Calculated properties

At the HSE06 level, a Mn_Si center in zinc blende Si0.5Ge0.5 (ordered alloy, q = +1, S = 1, approximately Td symmetry) (remark: may be spin-contaminated) shows a net spin on all the Ge atoms of -1.55 electrons, a net spin on all the Mn atoms of 4.19 electrons and a net spin on all the Si atoms of -0.64 electrons.
According to HSE06 ΔSCF, an As atom (bonded to 1 Al at 2.33 Å and 2 Ga at 2.38 to 2.41 Å; 3.8 Å from the defect's centre; 1.1 Å into the GaAs from the interface) at an As dangling bond (backed by two Ga) (charge -1; 0.5 Å into the GaAs from the interface) in a stack of Al2O3 on the As-terminated GaAs(001) surface (remark: atoms' shifts narrowly missed their lab check; one small model of the interface) has a core-level As 3d binding-energy shift (relative to the same atom without the defect) of -0.32 eV.
According to rev-vdW-DF2, the band of the Ru-O stretch of OH bonded to Ru (mixed with the skeletal bend at C bonded to O and Ru; skeletal bend at Ru bonded to two C and three O; one mode per cell) at the reacting site after the step O-Ru(C5H5)(CO)2* + H2O → O-Ru(OH)(CO)2* + CpH (earlier: RuCpEt(CO)2 binds at O-H and loses Et as C2H6) on α-cristobalite SiO2(101) with 4.9 single silanols per nm² (1.6 nm² cell) (remark: not checked against measurements; the product may have lower forms; less sure, as it couples to atoms that were held) has an infrared intensity (per cell, field normal to the surface) of 9.0 km/mol.
At the r2SCAN+rVV10//rev-vdW-DF2 level, the bond scission of adsorbed SiF2CH3 that gives SiFCH3* and F* on platinum (111) (remark: the same calculation in rev-vdW-DF2 missed its lab check) shows an activation barrier from the adsorbed reactant of 1.64 eV.
At the HSE06 level, a regular Si-Si bond with added N near the interface of SiO2 on Si(001) (0.2 Å into the amorphous SiO2 from interface 2) (remark: one site in one model; not checked against measurements) shows a binding energy (positive if bound) relative to a free N atom (charge 0 before and after) of 5.02 eV.
According to HSE06, Be on Al's site next to Li on Al's site in wurtzite AlN (P63mc) (charge -1, spin 1, about C1 symmetry, nucleus: N with 1 Be at 1.78 Å, 2 Al at 1.89 to 1.91 Å and 1 Li at 2.18 Å, with the most spin) has a principal ¹⁴N hyperfine value (smallest in size) of -7.41 MHz, a principal ¹⁴N hyperfine value (middle in size) of -7.86 MHz, a principal ¹⁴N hyperfine value (largest in size) of 46.1 MHz and a core-polarization part of the isotropic ¹⁴N hyperfine coupling of -17.8 MHz.
At the r2SCAN on HSE06 geometries level, the Si_Al-C_O associate in corundum (alumina) (charge +2, spin 1/2, about C1 symmetry, nucleus: Al with 6 O at 1.83 to 2.01 Å, 2.95 Å from the atom with the most spin) shows a quadrupole coupling eQVzz/h of ²⁷Al of 5.50 MHz and a net spin on the atom (in its Voronoi cell) of 0.006 electrons.
According to rev-vdW-DF2, the reaction Ir(Me-amd)(CO)2* → Ir(CO)2* + Me-amd* on Ir(111) precovered with 11.2 Al per nm² (1.61 nm² cell, Me-amd: N,N'-dimethylacetamidinate) (remark: this method missed its lab check on clean surfaces' barriers; the surface itself rearranges; the search may have missed a lower arrangement of the layer) has an energy of the transition state relative to the gas-phase reactant of -3.95 eV.